Calculated properties

[r2SCAN+rVV10] La2Si2O7 with an amorphous structure, reaction Si-O + NH3 → Si-NH2 + H-O of one molecule with one Si-O bond, at one 1.62 Å bond picked for a low transition state, with the attacked Si bonded to 4 O, and the leaving O to 1 Si and 2 La at angles of 85° and 125° to the bond (remark: a learned potential made the glass; other bonds change too; the highest of 3 saddles; a higher saddle may lie on the way): zero-point correction to the transition-state energy (relative to the free gas and the empty glass) = 0.05 eV
[r2SCAN+rVV10] SrTiO3 with an amorphous structure, reaction Sr-O + NH3 → Sr-NH2 + H-O of one molecule with one Sr-O bond, at one 2.5 Å bond picked as typical, with the attacked Sr bonded to 8 O, and the leaving O to 1 Ti and 4 Sr at angles of 87°, 95°, 104° and 105° to the bond (remark: a learned potential made the glass; other bonds change too; the attacked bond doesn't fully break): zero-point correction to the transition-state energy (relative to the free gas and the empty glass) = -0.04 eV, zero-point correction to the reaction energy (from the free gas and the empty glass) = 0.11 eV